Computed values

- SiO2 on the polar faces of GaN, Si atom (bonded to 4 O at 1.58 to 1.66 Å; 4.4 Å from the defect's centre; 2.4 Å into the amorphous SiO2 from the interface at the N face (000-1) of GaN) at interstitial H (charge -1; 4.0 Å into the amorphous SiO2 from the interface at the N face (000-1) of GaN) in a stack: r2SCAN ΔSCF on HSE06 geometries (remark: atoms' shifts narrowly missed their lab check; one small model of the interface; atoms move off their sites; the frozen core made Si's shifts 12% too large in test molecules; not converged with the cell's size) ΔBE(Si 2p) vs. the interior mean of defect-free amorphous SiO$_2$ -1.36 eV